First-principles data

| crystal | case | theory | remark | apparent activation energy relative to the gas-phase reactant [eV] |
|---|---|---|---|---|
| reaction Rh(EtCp)(cod)* → Rh(cyclo[C(CHCH3)CHCHCHCH])(cod)* + H* on Rh(211) precovered with 7.9 O per nm² | 1.78 nm² cell, cod: 1,5-cyclooctadiene | r2SCAN+rVV10//rev-vdW-DF2 | the same calculation in rev-vdW-DF2 missed its lab check on clean surfaces' barriers; the barrier may be too high, as the path starts above the reactants' lowest state; the surface itself rearranges; the layer rearranges into a higher form than its reference, and a lower one may exist; any barrier to entering the layer is left out; the slab's lower magnetic state isn't used | -0.55 |